DFT results

Cs2 F1 I1 (P4/mmm, tetragonal) / LDA (remark: doubtful: the cell and its end members may not have kept one structure) / mixing enthalpy with respect to Fm-3m CsF and Fm-3m CsI 282.5 meV atom⁻¹